wurtzite GaN with Li on 8.33% of the cation sites and Ta on 8.33% of the cation sites, stress-free, one quasi-random Ga40Li4Ta4N48 cell by PBEsol (remark: not checked against measurements) → electromechanical coupling factor kt² 1.8 %
the reaction SiI2OC(CH3)(CHC(CH3)(O))* → SiIOC(CH3)(CHC(CH3)(O))* + I* on Si-terminated CoSi2(111) by rev-vdW-DF2 → length of the breaking Si-I bond in the transition state 2.83 Å, magnitude of the TS imaginary frequency with the slab atoms held fixed 17 cm⁻¹, net charge on the adsorbate at the saddle point (Bader partitioning) -1.37 e, zero-point vibrational energy correction to the forward reaction barrier 0.00 eV